DFT results

* Bi2PdRb2 [Cmcm]: r²SCAN+rVV10 electron effective mass along a 0.068 mₑ, effective electron mass in the c direction 0.68 mₑ, electron mass parallel to the b-axis 3.8 mₑ
* C11H16ClNO3 [P-1]: r²SCAN+rVV10 electron effective mass me* at 2° from a 11 mₑ
* C22H20CdN6O10 [P-1]: r²SCAN+rVV10 electron effective mass me* at 9° from a 6.2 mₑ, effective mass of electrons (11° from the normal to the a–c plane) 18 mₑ
* Be2F8NaRb3 [P-3m1]: r2SCAN meta-GGA me* (∥ ab) 0.52 mₑ, effective electron mass in the c direction 0.54 mₑ
* In3PS3 [Pmn2_1]: r²SCAN+rVV10 electron effective mass along a 0.18 mₑ, effective electron mass in the c direction 0.19 mₑ, electron mass parallel to the b-axis 0.22 mₑ
* Cs2MnCl4 [P21/m]: r²SCAN+U+rVV10 electron mass parallel to the b-axis 0.60 mₑ, electron m* at 14° relative to [101] 0.68 mₑ, electron m* at 7° relative to [10−1] 0.79 mₑ
* Br2Cs2K2O [I4/mmm]: r²SCAN+rVV10 me* (∥ ab) 0.39 mₑ, effective electron mass in the c direction 0.45 mₑ
* CdCl6GeSr [P4_2nm]: r²SCAN+rVV10 me* (∥ ab) 0.57 mₑ
* lithium beryllium phosphate [I-4]: r2SCAN meta-GGA me* (∥ ab) 0.58 mₑ, effective electron mass in the c direction 0.61 mₑ
* CaF6HgTl2 [P-1]: r2SCAN meta-GGA me* along [01−1] 0.49 mₑ, me* along [111] 1.0 mₑ, mn* at 18° to the bc-plane normal 1.1 mₑ
* IKO6Sb4 [P6/mmm]: r2SCAN meta-GGA me* (∥ ab) 0.55 mₑ, effective electron mass in the c direction 1.3 mₑ
* InTe [C2/m]: r²SCAN+rVV10 electron effective mass at 15° from the c axis 0.098 mₑ, electron mass parallel to the b-axis 0.11 mₑ, mn* at 15° to the bc-plane normal 0.31 mₑ [experimental value: InTe (tetragonal, I4/mcm): electron mass 0.09 m_e]
* H12N3O7P [R3c]: r²SCAN+rVV10 me* (∥ ab) 2.9 mₑ, effective electron mass in the c direction 0.74 mₑ
* ClP5Sr8 [I-4]: r²SCAN+rVV10 me* (∥ ab) 1.5 mₑ, effective electron mass in the c direction 0.26 mₑ
* C10H4ClNO2S2 [Pnma]: r²SCAN+rVV10 electron mass parallel to the b-axis 0.91 mₑ, effective electron mass in the c direction 3.2 mₑ
* HfMgSe3 [Cmc2_1]: r²SCAN+rVV10 electron effective mass along a 0.31 mₑ, effective electron mass in the c direction 5.0 mₑ, electron mass parallel to the b-axis 20 mₑ
* Al2Cl8Yb [I4_1/acd]: r²SCAN+rVV10 me* (∥ ab) 0.45 mₑ, effective electron mass in the c direction 0.47 mₑ
* chromium trioxide [Pnma]: r²SCAN+rVV10 electron effective mass along a 0.58 mₑ, effective electron mass in the c direction 2.5 mₑ, electron mass parallel to the b-axis 3.3 mₑ
* GeLi4O6Ru [C2]: r2SCAN meta-GGA mn* at 3° to the bc-plane normal 2.1 mₑ, electron mass parallel to the b-axis 4.7 mₑ, electron effective mass at 3° from the c axis 6.0 mₑ
* RbNdSi(CN2)4 [I-4]: r2SCAN meta-GGA me* (∥ ab) 1.3 mₑ, effective electron mass in the c direction 6.5 mₑ
* KCaBO3 [P63/mmc]: r2SCAN meta-GGA me* (∥ ab) 0.75 mₑ, effective electron mass in the c direction 0.37 mₑ
* Ba3C4N8Na2 [P2_1/c]: r2SCAN meta-GGA electron mass parallel to the b-axis 3.1 mₑ, electron effective mass at 5° from the c axis 3.2 mₑ, mn* at 5° to the bc-plane normal 4.7 mₑ
* HfInNbO6 [P-31c]: r2SCAN meta-GGA me* (∥ ab) 0.91 mₑ, effective electron mass in the c direction 1.2 mₑ
* AgLaTe2 [P2_1/c]: r²SCAN+rVV10 electron m* at 11° relative to [101] 0.23 mₑ, electron mass parallel to the b-axis 0.39 mₑ, electron m* at 16° relative to [10−1] 1.2 mₑ